Calculated properties

Sm₂O₃ (samarium sesquioxide) in P3̄m1, (0001) facet, slab thickness = 17.3 Å; PBEsol; density of states within about 0.2 eV of the Fermi level: 2.547 states/eV per atom; spin polarisation near the Fermi level: 100 %; largest spin moment on one atom: 4.964 μB
TiCoSi4 in R-3m, (11-20) surface, 5.4 Å film; HSE06; density of states within about 0.2 eV of the Fermi level: 0.311 states/eV per atom
Ag2 In1 Y3 in P4/mmm, (110) facet, slab thickness = 7.6 Å; HSE06; density of states within about 0.2 eV of the Fermi level: 0.862 states/eV per atom
In1 Sn3 in P6₃/mmc; PBEsol; density of states within about 0.2 eV of the Fermi level: 0.521 states/eV per atom
Au5 Bi4 Cu1 in I4, (110) facet, slab thickness = 6.1 Å; r2SCAN (remark: doubtful); density of states within about 0.2 eV of the Fermi level: 0.241 states/eV per atom
NiSn4 in P4/nbm, (100) surface, 9.4 Å film; HSE06; density of states within about 0.2 eV of the Fermi level: 0.323 states/eV per atom
Ca1 Cu4 Mg2, (100)-cut slab, ~8 Å thick, indexed on the ordered crystal's axes, outermost Cu replaced by Au; r2SCAN (remark: doubtful); density of states within about 0.2 eV of the Fermi level: 0.316 states/eV per atom
InNiBi in F-43m, (110) surface, 4.5 Å film; PBEsol; density of states within about 0.2 eV of the Fermi level: 0.515 states/eV per atom
Si1 Y3 in Pnma, (010) facet, slab thickness = 13.6 Å; HSE12s; density of states within about 0.2 eV of the Fermi level: 0.877 states/eV per atom
Ag6 Sn1 Sr2, (101̄0)-cut slab, ~10 Å thick, indexed on the ordered crystal's axes; PBEsol; density of states within about 0.2 eV of the Fermi level: 0.444 states/eV per atom
PtAg2 in P2/m, (100) surface, 6.9 Å film; r2SCAN+SOC; density of states within about 0.2 eV of the Fermi level: 0.429 states/eV per atom
In1 N1 Sc2 in Cmcm; MS1; density of states within about 0.2 eV of the Fermi level: 0.652 states/eV per atom
TiAuAl in I4mm, (110) surface, 8.3 Å film; PBEsol; density of states within about 0.2 eV of the Fermi level: 0.938 states/eV per atom
Cr1 W2 in Cmcm, (001) facet, slab thickness = 10.9 Å; LDA; density of states within about 0.2 eV of the Fermi level: 0.840 states/eV per atom
Cr1 Mn2 Si1 in P4/mmm; PBEsol+SOC; density of states within about 0.2 eV of the Fermi level: 0.701 states/eV per atom
Mo4 Nb1 in I4/m, (100) facet, slab thickness = 7.1 Å; HSE06; density of states within about 0.2 eV of the Fermi level: 0.764 states/eV per atom
Ca1 La2 Ni2 in Cmmm, (100) facet, slab thickness = 4.1 Å; HSE06; density of states within about 0.2 eV of the Fermi level: 0.618 states/eV per atom
Cu2 Ni3 Sn2 in Cm, (010) facet, slab thickness = 3.9 Å; HISS; density of states within about 0.2 eV of the Fermi level: 0.492 states/eV per atom
Ni4 Pt1 Sc5 in P4/mmm, (101) facet, slab thickness = 9.3 Å; WC; density of states within about 0.2 eV of the Fermi level: 0.724 states/eV per atom
CaCo2Si2, (100) film, about 10 Å thick, with Ni for the outermost Co; PBEsol; density of states within about 0.2 eV of the Fermi level: 0.618 states/eV per atom
Co2 Cu3 Ti3 in P6̄2m, (101̄0) facet, slab thickness = 11.2 Å; PBEsol; density of states within about 0.2 eV of the Fermi level: 0.892 states/eV per atom
γ-zirconium monohydride in P4₂/mmc, (101) facet, slab thickness = 5.4 Å; WC; density of states within about 0.2 eV of the Fermi level: 1.060 states/eV per atom
Co4 Zn1 in I4/m, (110) facet, slab thickness = 11.8 Å; PBEsol; density of states within about 0.2 eV of the Fermi level: 1.204 states/eV per atom; spin polarisation near the Fermi level: -71.27 %; largest spin moment on one atom: 1.855 μB
Np1 Pt1 in Cmcm; PBEsol+SOC; density of states within about 0.2 eV of the Fermi level: 2.763 states/eV per atom; largest spin moment on one atom: 3.213 μB; largest orbital moment on one atom, in size: 3.223 μB